{"formula": "Ti3InN", "sg": "Pm-3m", "xc": "r2SCAN", "magnetic moment [μB per atom]": 0.00}
{"formula": "Rb4NiAs2", "sg": "R-3m", "xc": "r2SCAN+rVV10", "magnetic moment [μB per atom]": 0.00}
{"formula": "CsCuUTe3", "sg": "Cmcm", "xc": "r2SCAN+rVV10", "magnetic moment [μB per atom]": 0.00}
{"formula": "SrCrAmO4", "sg": "I4mm", "xc": "r2SCAN+U", "magnetic moment [μB per atom]": 0.00}
{"formula": "Mn3ICl7", "sg": "Cm", "xc": "r2SCAN+U+rVV10", "magnetic moment [μB per atom]": 0.45}
{"formula": "V2Pt9Zn", "sg": "P4/mmm", "xc": "r2SCAN", "magnetic moment [μB per atom]": 0.00}
{"formula": "Cs2Mn(SeO4)2·6H2O Tutton's salt", "xc": "r2SCAN+U", "magnetic moment [μB per atom]": 0.16}
{"formula": "Ni2As2O7", "sg": "P1", "xc": "r2SCAN+U", "magnetic moment [μB per atom]": 0.00}
{"formula": "Y3CrS6", "sg": "Pnnm", "xc": "r2SCAN", "magnetic moment [μB per atom]": 0.30}
{"formula": "Rb3Ac2PaS6", "sg": "C2/m", "xc": "r2SCAN+rVV10", "magnetic moment [μB per atom]": 0.00}
{"formula": "La2Fe2Si2B", "sg": "C2/m", "xc": "r2SCAN", "magnetic moment [μB per atom]": 0.00}
{"formula": "ScCr6P4", "sg": "P-6m2", "xc": "r2SCAN", "magnetic moment [μB per atom]": 0.00}
{"formula": "RbCuCl3", "sg": "Pbcn", "xc": "r2SCAN+U+rVV10", "magnetic moment [μB per atom]": 0.00}
{"formula": "Y10Bi3Sb3", "sg": "P-62m", "xc": "r2SCAN+rVV10", "magnetic moment [μB per atom]": 0.16}
{"formula": "CaZn2(O2)(PO4)2", "sg": "Pbcn", "xc": "r2SCAN", "magnetic moment [μB per atom]": 0.00}
{"formula": "NpBr6Cl", "sg": "C2/m", "xc": "r2SCAN+rVV10", "magnetic moment [μB per atom]": 0.00}